Sr(OH)2 [Pnma], O vacancy | HSE (remark: further charges may be stable) | transition level (2+/0) above E_v 3.21 eV | transition level (2+/0) below E_c 2.70 eV
SbO5As [P2_12_12_1, orthorhombic], interstitial oxygen | r²SCAN with HSE06 band edges (remark: further charges may be stable) | unpaired electron count at charge +2 2 | unpaired electron count at charge 0 0.00 | unpaired electron count at charge -2 0.00